Computed values

Formula	Space group	Method	Average volume per atom [Å³ per atom]
CeHf7O16	P1	DFT (r2SCAN)	11.5